First-principles data

Co2NiPtCu6 in Pm | r2SCAN+rVV10 (remark: doubtful: it includes the strain energy of another functional's geometry) | E_mix (ref. CoNiCu3 and CoPtCu3, both R3m) -22.64 meV per atom